Simulation summary

MACE-MPA-0 (machine-learned potential) predicts that La3YO4Cl4 (I4mm) has a lowest optical phonon at the zone centre (negative if imaginary) of 48.83 cm⁻¹.

PBEsol gives In2GaSb3 (Imm2, #44) (+3.6% axial strain in the [100] direction) a uniaxial stress, positive in tension of 1.987 GPa.

r²SCAN+rVV10 gives ZrIn3 (Pm-3m, #221) a bulk modulus of 85 GPa.

WC gives Hg2SnSe2Te (P3m1, #156) (at a pressure of 1.5 GPa) a volume of 25.2 Å³ per atom.

PBEsol gives TiTaC (Imma) (+1.5% biaxial strain in the (001) plane) a longest distance from Ti to its first shell of neighbours of 2.137 Å and a strain normal to the (001) plane of -2.858 %.

PET-MAD-S 1.6 (machine-learned potential) gives InGaAl2P4 (Amm2, #38) a volume of 21.7 Å³ per atom.

PBEsol predicts that Ni2AuAg (P2/m, #10) has a density of states within about 0.2 eV of the Fermi level of 1.104 states/eV per atom, a mean Fermi velocity of 2.757 10⁵ m/s, a spin polarisation near the Fermi level of -63.43 % and a largest spin moment on one atom of 0.446 μB.

rev-vdW-DF2 gives HfPd4Te5Se5 (P3m1, #156) a density of states within about 0.4 eV of the Fermi level of 0.438 states/eV per atom.